First-principles data

[r2SCAN] amorphous SiO2/HfO2 with an oxide layer of 75% Ba and 25% In (remark: a learned potential made the glass): extra thickness = 2.93 Å, ΔE per cation vs. crystalline oxide = -1.14 eV
[r2SCAN] amorphous SiO2–HfO2 dielectric stack incorporating a layer of Cs–La–O with cation fractions of 75% Cs and 25% La (remark: a learned potential made the glass): extra thickness = 3.70 Å, ΔE per cation vs. crystalline oxide = -1.36 eV
[r2SCAN] amorphous SiO2–HfO2 dielectric stack incorporating a layer of Ba–Be–O with cation fractions of 75% Ba and 25% Be (remark: a learned potential made the glass): extra thickness = 2.60 Å, ΔE per cation vs. crystalline oxide = -1.17 eV
[r2SCAN] amorphous SiO2/HfO2 gate stack with LiO_x dipole layer (remark: a learned potential made the glass): extra thickness = 0.933 Å, ΔE per cation vs. crystalline oxide = -0.666 eV